Calculated properties

Within DFT (PBEsol), TiNb3C2 (P3m1) is found to have a volume of 13.5 Å³/atom. Within DFT (r2SCAN), Zr$_{2}$W$_{3}$Al (R-3m, no. 166) is found to have a density of 11.62 g/cm^3, a mean nearest-neighbour distance of 2.808 Å, a lattice parameter a of 5.279 Å, a c-axis length of 13.52 Å and a W-site bond length averaged over the 12 nearest neighbours of 2.911 Å. Ag$_{2}$MnSnS$_{4}$ (I-42m, no. 121) was studied in PBEsol+U, where its maximum site-projected spin moment equals 4.503 μB. BaSrGa$_{2}$ (P4/mmm, no. 123) was studied in DFT (PBEsol), where its minimum optical phonon frequency ω$_{min}$ at the Γ point (imaginary modes negative) equals 67.01 cm-1.